Calculated properties

the CoLa₂N₂(110) surface [I4/mmm] was studied in r²SCAN, where its surface energy equals 0.87 J/m2.
Within r²SCAN, the Al₂BeGeN₄(110) surface [Pc] (remark: may be polar) is found to have a surface energy of 2.29 J/m2.
Within r²SCAN, the Mn₃Hf₂Si(10-13) surface [P6₃/mmc] is found to have a surface energy of 2.24 J/m2.
Within r²SCAN, the SnAlPtIrHf₂Li₂(012) surface [I2₁2₁2₁] is found to have a surface energy of 1.79 J/m2.
Within r²SCAN, the Mn₈Co₄Mg₃LiS₁₆(112) surface [P-4m2] is found to have a surface energy of 0.67 J/m2.
The (111) surface of Ir4As3 [Pnma] was studied in r²SCAN, where its surface energy equals 1.09 J/m2.
the AlMn₃Th₂(01-12) surface [R-3m] was studied in r²SCAN, where its surface energy equals 1.46 J/m2.
the SnCs₂GeCl₆(100) surface [Fm-3m] was studied in r²SCAN, where its surface energy equals 0.14 J/m2.
Within r2SCAN+rVV10, the SnIn₂Pd₂Co₄Sc₃(132) surface [Immm] is found to have a surface energy of 1.75 J/m2.
the cobalt(II) bromide(101) surface [Pnnm] was studied in r2SCAN+rVV10 (remark: perhaps lowered by a distortion), where its surface energy equals 0.37 J/m2.
Within r²SCAN, the V₃Ti₂N₅(101) surface [C2/m] is found to have a surface energy of 1.42 J/m2.
the mercury titanate(11-26) surface [R3c] was studied in r²SCAN, where its surface energy equals 0.90 J/m2.
Within r²SCAN, the CoY(001) surface [I4₁/amd] is found to have a surface energy of 0.81 J/m2.
The (211) surface of PdPt7 [Fm-3m] was studied in r²SCAN, where its surface energy equals 1.89 J/m2.
Within r²SCAN, the PbGa₄LiAs₃(221) surface [P-43m] is found to have a surface energy of 0.49 J/m2.
Within r²SCAN, the VSc₃O₆(21-31) surface [R-3] (remark: may be polar) is found to have a surface energy of 1.41 J/m2.
Within r2SCAN+rVV10, the MnAgKTe₂(001) surface [P4/nmm] is found to have a surface energy of 0.16 J/m2.
the Mn₄VB₃(310) surface [I4/mcm] was studied in r²SCAN, where its surface energy equals 2.75 J/m2.
the MoFeCl₆(11-20) surface [P-62m] was studied in r2SCAN+U+rVV10, where its surface energy equals 0.12 J/m2.
Within r2SCAN+rVV10, the ordered CdTe₀.₈₇₅Se₀.₁₂₅(331) surface [F-43m] is found to have a surface energy of 0.47 J/m2.
Within r²SCAN, the Al₅Ni₈Mn₃(221) surface [Pm-3m] is found to have a surface energy of 2.12 J/m2.
the Ru₃La₂Ge(11-23) surface [R-3m] was studied in GGA-PBEsol, where its surface energy equals 1.43 J/m2.
the metaboric acid(11-20) surface [P3₂] was studied in r2SCAN+rVV10, where its surface energy equals 0.38 J/m2.
the Mn₂C(011) surface [Pnnm] was studied in r²SCAN, where its surface energy equals 1.86 J/m2.